We ran r2SCAN+rVV10 on TaV2Te6 (space group C2/m) and found that its absolute value of the nuclear quadrupole coupling constant of vanadium is 4.71 MHz and its highest ν_NQR(V) is 0.916 MHz. We ran r2SCAN on tetragonal BaNiSn2Ge (space group I4mm, No. 107) and found that its absolute value of the nuclear quadrupole coupling constant of nickel is 6.03 MHz, its highest ν_NQR(Ni) is 3.02 MHz, its Vzz(Sn) is 20.3 ×10²¹ V/m², its EFG asymmetry parameter η at the Sn site is 0.02, its Vzz(Ge) is -5.92 ×10²¹ V/m² and its EFG asymmetry parameter η at the Ge site is 0.00. When monoclinic RbLiCd2Cl6 (space group C2/c, No. 15) is calculated with r2SCAN+rVV10, the absolute value of the nuclear quadrupole coupling constant of lithium is 0.046 MHz, the highest ν_NQR(Li) is 0.024 MHz, the Vzz(Cd) is -6.10 ×10²¹ V/m² and the EFG asymmetry parameter η at the Cd site is 0.98. When orthorhombic CuInSeS (space group I212121, No. 24) is calculated with r2SCAN, the absolute value of the nuclear quadrupole coupling constant of indium is 23.7 MHz, the highest ν_NQR(In) is 3.87 MHz, the Vzz(Se) is -15.8 ×10²¹ V/m², the EFG asymmetry parameter η at the Se site is 0.57, the Vzz(S) is -6.53 ×10²¹ V/m² and the EFG asymmetry parameter η at the S site is 0.52. We ran r2SCAN on tetragonal MnZnGa2 (space group P4/mmm, No. 123) and found that its absolute value of the nuclear quadrupole coupling constant of zinc is 6.29 MHz, its highest ν_NQR(Zn) is 1.89 MHz, its Vzz(Ga) is 4.26 ×10²¹ V/m², its EFG asymmetry parameter η at the Ga site is 0.36, its absolute value of the nuclear quadrupole coupling constant of gallium is 17.6 MHz and its highest ν_NQR(Ga) is 9.01 MHz. When Fr2CdZn3F12 (space group R-3m) is calculated with r2SCAN, the absolute value of the nuclear quadrupole coupling constant of zinc is 2.06 MHz and the highest ν_NQR(Zn) is 0.609 MHz. When monoclinic La2MgGe6 (space group C2/m, No. 12) is calculated with r2SCAN, the absolute value of the nuclear quadrupole coupling constant of magnesium is 8.34 MHz and the highest ν_NQR(Mg) is 2.40 MHz. We ran r2SCAN on LaCo2Ge2 (space group I4/mmm) and found that its absolute value of the nuclear quadrupole coupling constant of cobalt is 32.5 MHz, its highest ν_NQR(Co) is 6.63 MHz, its Vzz(Ge) is 9.76 ×10²¹ V/m², its EFG asymmetry parameter η at the Ge site is 0.08, its absolute value of the nuclear quadrupole coupling constant of germanium is 46.2 MHz and its highest ν_NQR(Ge) is 7.70 MHz. When monoclinic RbMgMnCl6 (space group C2, No. 5) is calculated with r2SCAN+U+rVV10, the absolute value of the nuclear quadrupole coupling constant of magnesium is 3.49 MHz, the highest ν_NQR(Mg) is 0.941 MHz, the Vzz(Mn) is -4.11 ×10²¹ V/m², the EFG asymmetry parameter η at the Mn site is 0.03, the absolute value of the nuclear quadrupole coupling constant of manganese is 32.8 MHz and the highest ν_NQR(Mn) is 9.84 MHz. We ran r2SCAN on tetragonal Pu2Ti2O5S2 (space group I4/mmm, No. 139) and found that its absolute value of the nuclear quadrupole coupling constant of sulfur is 0.775 MHz and its highest ν_NQR(S) is 0.388 MHz. When LaEuRu4Si4 (space group P4/mmm) is calculated with r2SCAN, the absolute value of the nuclear quadrupole coupling constant of europium is 413 MHz, the highest ν_NQR(Eu) is 124 MHz, the Vzz(Ru) is 6.83 ×10²¹ V/m², the EFG asymmetry parameter η at the Ru site is 0.07, the absolute value of the nuclear quadrupole coupling constant of ruthenium is 76.0 MHz and the highest ν_NQR(Ru) is 22.8 MHz. We ran r2SCAN+U+rVV10 on monoclinic Cu2AsCl6 (space group C2/c, No. 15) and found that its absolute value of the nuclear quadrupole coupling constant of arsenic is 89.7 MHz and its highest ν_NQR(As) is 47.5 MHz. When hexagonal Sc3Ru3Ga2B (space group P-62m, No. 189) is calculated with r2SCAN, the absolute value of the nuclear quadrupole coupling constant of ruthenium is 67.3 MHz, the highest ν_NQR(Ru) is 19.4 MHz, the Vzz(Ga) is 12.5 ×10²¹ V/m², the EFG asymmetry parameter η at the Ga site is 0.00, the absolute value of the nuclear quadrupole coupling constant of gallium is 51.8 MHz and the highest ν_NQR(Ga) is 25.9 MHz. When triclinic KNaAmF6 (space group P-1, No. 2) is calculated with r2SCAN, the absolute value of the nuclear quadrupole coupling constant of sodium is 4.23 MHz and the highest ν_NQR(Na) is 2.16 MHz. When SrAg2GeSe2S2 (space group C2) is calculated with r2SCAN, the absolute value of the nuclear quadrupole coupling constant of sulfur is 21.4 MHz and the highest ν_NQR(S) is 11.2 MHz. We ran r2SCAN on NaSbTeO6 (space group P-31c) and found that its absolute value of the nuclear quadrupole coupling constant of antimony is 78.9 MHz, its highest ν_NQR(Sb) is 23.7 MHz, its Vzz(Te) is 4.49 ×10²¹ V/m², its EFG asymmetry parameter η at the Te site is 0.00, its Vzz(O) is 10.9 ×10²¹ V/m² and its EFG asymmetry parameter η at the O site is 0.95.